Calculated properties

Compound, Case, Functional, Remark, Result
Ge dangling bond back-bonded to three Ge atoms near the GeO2/Ge(111) interface, 0.8 Å from interface 2 on the Ge side, DFT (r2SCAN), one site in one model; one charge is only metastable; the same calculation in HSE06 failed its lab check on Si and SiC, "E(+1/0) − E_V, with E_V of Ge -0.39 eV; E(0/-1) − E_V, with E_V of Ge -0.03 eV"
germanium monovacancy near the interface of HfO2 with the (001) face of germanium, "in Ge, 7.5 Å from interface 1 (upper Ge(001) face in contact with HfO2), site coordinated by 4 Ge", hybrid DFT (HSE06), one site in one model; one charge is only metastable; not converged with the cell's size; this method missed its lab check, "E(-2/-3) − E_V, with E_V of Ge 0.69 eV; CTL (-2/-3) depth below the Ge CBM -0.03 eV; (-2/-3) charge transition level above the VBM of amorphous HfO2 2.49 eV; E_C − E_t (-2/-3, a-HfO2) 3.07 eV"
a Ge vacancy near the interface of SiO2 on Ge(001), "0.8 Å into the Ge from interface 1, at a site bonded to 2 Ge + 2 O", HISS, one site in one model; includes a wider rearrangement of the stack; the carrier is trapped on other atoms nearby; not converged with the cell's size; the same calculation in HSE06 missed its lab check, "E(0/-1) − E_V, with E_V of Ge 0.40 eV"